Computed values

compound, space group, case, theory, remark, E_f [eV]
ZrPd6Zn, P4/mmm, "neutral Zr vacancy, vs. pure elements, 32 atoms/cell", optPBE-vdW, doubtful: it includes the strain energy of another functional's geometry, 4.65
MgTiCu4, P4/mmm, "neutral Cu vacancy (14-fold site), vs. pure elements, 24 atoms/cell", DFT-PBEsol, -, 1.38
Ti3Ta2NbRu6, I4/mmm, "neutral Ti vacancy (site 1 of 2), 24-atom cell, from the pure elements", PET-OMat-S (machine-learned potential), -, 2.03
MgCd2Te3, P3m1, "neutral Cd vacancy (site 4 of 4), 36-atom cell, from the pure elements", hybrid DFT (HSE06), doubtful: it includes the strain energy of another functional's geometry, 3.69